At the transition-state theory on optB88-vdW//r2SCAN+rVV10 level, MoO2Br2 adsorbed on a full inhibitor layer of (dimethylamino)trimethylsilane (bound by SiMe3(NMe2) + H* → SiC3H9* + C2H7N; 2.8 per nm²) on amorphous SiO2 with 4.1 OH per nm² (1.45 nm² cell, gas at 10 Pa) (remark: not checked against measurements; one patch of a glass that a learned potential made; the slab has a lower form; with estimated vibrations) shows a log₁₀ of the equilibrium fractional surface coverage of the undissociated molecule at 400 °C, reactions excluded of -9.6.